Computed values

the lithium–cesium neutral-atom pair in isolation (putative electronic ground state) was studied in scalar-relativistic r2SCAN, where its highest occupied orbital energy (1.4 Å apart) equals -2.28 eV, its highest occupied orbital energy (1.5 Å apart) equals -2.27 eV, its highest occupied orbital energy (1.6 Å apart) equals -2.27 eV, its highest occupied orbital energy (1.8 Å apart) equals -2.26 eV, its highest occupied orbital energy (2 Å apart) equals -2.22 eV and its highest occupied orbital energy (2.2 Å apart) equals -2.91 eV.

Within scalar-relativistic r2SCAN, the germanium–mercury neutral-atom pair in isolation (putative electronic ground state) is found to have a highest occupied orbital energy (0.8 Å apart) of -6.22 eV, a highest occupied orbital energy (0.9 Å apart) of -6.18 eV, a highest occupied orbital energy (1 Å apart) of -5.29 eV, a highest occupied orbital energy (1.1 Å apart) of -5.58 eV, a highest occupied orbital energy (1.2 Å apart) of -5.81 eV and a highest occupied orbital energy (1.3 Å apart) of -5.59 eV.

Within scalar-relativistic r2SCAN, the rubidium–niobium neutral-atom pair in isolation (putative electronic ground state) is found to have a highest occupied orbital energy (1.3 Å apart) of -4.26 eV, a highest occupied orbital energy (1.4 Å apart) of -4.08 eV, a highest occupied orbital energy (1.5 Å apart) of -3.91 eV, a highest occupied orbital energy (1.6 Å apart) of -3.60 eV, a highest occupied orbital energy (1.8 Å apart) of -3.14 eV and a highest occupied orbital energy (2 Å apart) of -2.88 eV.

the copper–silver neutral-atom pair in isolation (putative electronic ground state) was studied in scalar-relativistic r2SCAN, where its highest occupied orbital energy (0.3 Å apart) equals -5.07 eV, its highest occupied orbital energy (0.35 Å apart) equals -5.73 eV, its highest occupied orbital energy (0.4 Å apart) equals -5.76 eV, its highest occupied orbital energy (0.45 Å apart) equals -5.85 eV, its highest occupied orbital energy (0.5 Å apart) equals -5.09 eV and its highest occupied orbital energy (0.6 Å apart) equals -5.04 eV.

an isolated pair of neutral Mn and Cs atoms (lowest electronic state found) was studied in scalar-relativistic r2SCAN, where its highest occupied orbital energy (2.2 Å apart) equals -2.85 eV, its highest occupied orbital energy (2.4 Å apart) equals -2.62 eV, its highest occupied orbital energy (2.6 Å apart) equals -2.29 eV, its highest occupied orbital energy (2.8 Å apart) equals -2.02 eV, its highest occupied orbital energy (3 Å apart) equals -1.82 eV and its highest occupied orbital energy (3.25 Å apart) equals -1.65 eV.

the aluminum–zinc neutral-atom pair in isolation (putative electronic ground state) was studied in scalar-relativistic r2SCAN, where its highest occupied orbital energy (0.5 Å apart) equals -6.61 eV, its highest occupied orbital energy (0.6 Å apart) equals -6.54 eV, its highest occupied orbital energy (0.7 Å apart) equals -5.71 eV, its highest occupied orbital energy (0.8 Å apart) equals -5.66 eV, its highest occupied orbital energy (0.9 Å apart) equals -5.71 eV and its highest occupied orbital energy (1 Å apart) equals -5.79 eV.

Within scalar-relativistic r2SCAN, the titanium–platinum neutral-atom pair in isolation (putative electronic ground state) is found to have a highest occupied orbital energy (1.3 Å apart) of -3.17 eV, a highest occupied orbital energy (1.4 Å apart) of -3.31 eV, a highest occupied orbital energy (1.5 Å apart) of -3.42 eV, a highest occupied orbital energy (1.6 Å apart) of -3.54 eV, a highest occupied orbital energy (1.8 Å apart) of -3.77 eV and a highest occupied orbital energy (2 Å apart) of -3.99 eV.

the manganese–rubidium neutral-atom pair in isolation (putative electronic ground state) was studied in scalar-relativistic r2SCAN, where its highest occupied orbital energy (0.25 Å apart) equals -5.22 eV, its highest occupied orbital energy (0.3 Å apart) equals -5.70 eV, its highest occupied orbital energy (0.35 Å apart) equals -3.68 eV, its highest occupied orbital energy (0.4 Å apart) equals -3.98 eV, its highest occupied orbital energy (0.45 Å apart) equals -4.63 eV and its highest occupied orbital energy (0.5 Å apart) equals -4.20 eV.

the sulfur–barium neutral-atom pair in isolation (putative electronic ground state) was studied in scalar-relativistic r2SCAN, where its highest occupied orbital energy (0.25 Å apart) equals -3.86 eV, its highest occupied orbital energy (0.3 Å apart) equals -3.35 eV, its highest occupied orbital energy (0.35 Å apart) equals -3.71 eV, its highest occupied orbital energy (0.4 Å apart) equals -3.86 eV, its highest occupied orbital energy (0.45 Å apart) equals -3.82 eV and its highest occupied orbital energy (0.5 Å apart) equals -4.09 eV.

Within scalar-relativistic r2SCAN, an isolated pair of neutral Tl and Bi atoms (lowest electronic state found) is found to have a highest occupied orbital energy (1.6 Å apart) of -5.80 eV, a highest occupied orbital energy (1.8 Å apart) of -5.49 eV, a highest occupied orbital energy (2 Å apart) of -5.24 eV, a highest occupied orbital energy (2.2 Å apart) of -4.93 eV, a highest occupied orbital energy (2.4 Å apart) of -4.64 eV and a highest occupied orbital energy (2.6 Å apart) of -4.39 eV.

Within scalar-relativistic r2SCAN, an isolated pair of neutral Tc and Lu atoms (lowest electronic state found) is found to have a highest occupied orbital energy (0.35 Å apart) of -4.37 eV, a highest occupied orbital energy (0.4 Å apart) of -2.27 eV, a highest occupied orbital energy (0.45 Å apart) of -3.28 eV, a highest occupied orbital energy (0.5 Å apart) of -4.05 eV, a highest occupied orbital energy (0.6 Å apart) of -4.36 eV and a highest occupied orbital energy (0.7 Å apart) of -4.85 eV.

the zinc–indium neutral-atom pair in isolation (putative electronic ground state) was studied in scalar-relativistic r2SCAN, where its highest occupied orbital energy (1.3 Å apart) equals -5.16 eV, its highest occupied orbital energy (1.4 Å apart) equals -4.95 eV, its highest occupied orbital energy (1.5 Å apart) equals -4.77 eV, its highest occupied orbital energy (1.6 Å apart) equals -4.53 eV, its highest occupied orbital energy (1.8 Å apart) equals -4.23 eV and its highest occupied orbital energy (2 Å apart) equals -3.99 eV.

Within scalar-relativistic r2SCAN, the lithium–nickel neutral-atom pair in isolation (putative electronic ground state) is found to have a highest occupied orbital energy (0.3 Å apart) of -3.29 eV, a highest occupied orbital energy (0.35 Å apart) of -3.31 eV, a highest occupied orbital energy (0.4 Å apart) of -3.34 eV, a highest occupied orbital energy (0.45 Å apart) of -3.38 eV, a highest occupied orbital energy (0.5 Å apart) of -3.42 eV and a highest occupied orbital energy (0.6 Å apart) of -3.48 eV.

the argon–nickel neutral-atom pair in isolation (putative electronic ground state) was studied in scalar-relativistic r2SCAN, where its highest occupied orbital energy (1.1 Å apart) equals -6.44 eV, its highest occupied orbital energy (1.2 Å apart) equals -5.90 eV, its highest occupied orbital energy (1.3 Å apart) equals -5.43 eV, its highest occupied orbital energy (1.4 Å apart) equals -4.88 eV, its highest occupied orbital energy (1.5 Å apart) equals -4.27 eV and its highest occupied orbital energy (1.6 Å apart) equals -3.83 eV.

Within scalar-relativistic r2SCAN, an isolated pair of neutral Zr and Pd atoms (lowest electronic state found) is found to have a highest occupied orbital energy (0.3 Å apart) of -4.64 eV, a highest occupied orbital energy (0.35 Å apart) of -3.71 eV, a highest occupied orbital energy (0.4 Å apart) of -2.43 eV, a highest occupied orbital energy (0.45 Å apart) of -3.80 eV, a highest occupied orbital energy (0.5 Å apart) of -3.88 eV and a highest occupied orbital energy (0.6 Å apart) of -3.22 eV.

the helium–sulfur neutral-atom pair in isolation (putative electronic ground state) was studied in scalar-relativistic r2SCAN, where its highest occupied orbital energy (0.25 Å apart) equals -9.63 eV, its highest occupied orbital energy (0.3 Å apart) equals -9.16 eV, its highest occupied orbital energy (0.35 Å apart) equals -8.61 eV, its highest occupied orbital energy (0.4 Å apart) equals -8.23 eV, its highest occupied orbital energy (0.45 Å apart) equals -8.01 eV and its highest occupied orbital energy (0.5 Å apart) equals -7.88 eV.

Within scalar-relativistic r2SCAN, the chlorine–lead neutral-atom pair in isolation (putative electronic ground state) is found to have a highest occupied orbital energy (2.2 Å apart) of -3.84 eV.

Within scalar-relativistic r2SCAN, an isolated pair of neutral As and In atoms (lowest electronic state found) is found to have a highest occupied orbital energy (2.2 Å apart) of -5.11 eV and a highest occupied orbital energy (2.4 Å apart) of -4.81 eV.

Within scalar-relativistic r2SCAN, the potassium–mercury neutral-atom pair in isolation (putative electronic ground state) is found to have a highest occupied orbital energy (0.7 Å apart) of -2.74 eV, a highest occupied orbital energy (0.8 Å apart) of -2.61 eV, a highest occupied orbital energy (0.9 Å apart) of -2.66 eV, a highest occupied orbital energy (1 Å apart) of -2.76 eV, a highest occupied orbital energy (1.1 Å apart) of -2.80 eV and a highest occupied orbital energy (1.2 Å apart) of -2.79 eV.

the carbon–tantalum neutral-atom pair in isolation (putative electronic ground state) was studied in scalar-relativistic r2SCAN, where its highest occupied orbital energy (0.5 Å apart) equals -2.55 eV, its highest occupied orbital energy (0.6 Å apart) equals -3.57 eV, its highest occupied orbital energy (0.7 Å apart) equals -3.72 eV, its highest occupied orbital energy (0.8 Å apart) equals -3.91 eV, its highest occupied orbital energy (0.9 Å apart) equals -3.26 eV and its highest occupied orbital energy (1 Å apart) equals -3.97 eV.

an isolated pair of neutral Ca atoms (lowest electronic state found) was studied in scalar-relativistic r2SCAN, where its highest occupied orbital energy (1.1 Å apart) equals -3.26 eV, its highest occupied orbital energy (1.2 Å apart) equals -3.17 eV, its highest occupied orbital energy (1.3 Å apart) equals -2.87 eV, its highest occupied orbital energy (1.4 Å apart) equals -2.64 eV, its highest occupied orbital energy (1.5 Å apart) equals -2.45 eV and its highest occupied orbital energy (1.6 Å apart) equals -2.23 eV.

Within scalar-relativistic r2SCAN, an isolated pair of neutral Al and Os atoms (lowest electronic state found) is found to have a highest occupied orbital energy (1.2 Å apart) of -4.41 eV, a highest occupied orbital energy (1.3 Å apart) of -3.78 eV, a highest occupied orbital energy (1.4 Å apart) of -4.60 eV, a highest occupied orbital energy (1.5 Å apart) of -4.13 eV, a highest occupied orbital energy (1.6 Å apart) of -4.50 eV and a highest occupied orbital energy (1.8 Å apart) of -4.40 eV.

Within scalar-relativistic r2SCAN, the cesium–lanthanum neutral-atom pair in isolation (putative electronic ground state) is found to have a highest occupied orbital energy (1.4 Å apart) of -2.97 eV, a highest occupied orbital energy (1.5 Å apart) of -3.35 eV, a highest occupied orbital energy (1.6 Å apart) of -3.50 eV, a highest occupied orbital energy (1.8 Å apart) of -2.65 eV, a highest occupied orbital energy (2 Å apart) of -2.68 eV and a highest occupied orbital energy (2.2 Å apart) of -2.68 eV.

an isolated pair of neutral Kr and Sr atoms (lowest electronic state found) was studied in scalar-relativistic r2SCAN, where its highest occupied orbital energy (0.7 Å apart) equals -3.58 eV, its highest occupied orbital energy (0.8 Å apart) equals -2.92 eV, its highest occupied orbital energy (0.9 Å apart) equals -2.29 eV, its highest occupied orbital energy (1 Å apart) equals -3.01 eV, its highest occupied orbital energy (1.1 Å apart) equals -2.32 eV and its highest occupied orbital energy (1.2 Å apart) equals -2.64 eV.